First-principles data

According to HSE, RbLu2ScO5 (R3m) has a calculated smallest direct band-gap energy Eg,dir of 5.19 eV. At the r2SCANh level, magnesium titanium carbide (Mg2TiC2) (P-3m1) shows a net magnetization of 0.00 μB/atom.